Calculated properties

We ran PBEsol + transition-state theory with r2SCAN vibrations on orthorhombic Al₆Re intermetallic [Cmcm] (Re excess of 0.2 at.%) (remark: the same calculation in r2SCAN missed its lab check on diffusion in compounds; a lower path may exist) and found that its Arrhenius activation energy at 300 °C of the net-transport (not tracer) diffusivity of Re (along b) is 2.47 eV, its log10 of the net-transport (not tracer) diffusivity of Re in cm²/s at 100 °C (along b) is -35.8, its log10 of the net-transport (not tracer) diffusivity of Re in cm²/s at 300 °C (along b) is -24.1 and its log10 of the net-transport (not tracer) diffusivity of Re in cm²/s at 400 °C (along b) is -20.9.